First-principles data

According to WC, SrMgCdAs2O8 [R3, #146] (remark: doubtful: it includes the strain energy of another functional's geometry) has a SrMg2As2O8–SrCd2As2O8 mixing energy (R-3 endmembers as reference) of 17.89 meV atom⁻¹.